Computed values

compound & case & functional & remark & log10 of the rate constant of crossing the barrier in s⁻¹ (from the adsorbed state, 400 °C) \\
\hline
α-cristobalite SiO2(101) functionalized with 4.9 NH2 groups per square nanometer & reaction N-H* + GaMe3 → N-GaMe2* + CH4 (first ligand exchange), 1.63 nm² supercell & transition-state theory on HSE06-D3(BJ)//r2SCAN+rVV10 with a ωB97M-V cluster correction & r2SCAN+rVV10 missed its lab check on barriers; the surface is metastable, as it has a lower form & 1.5 \\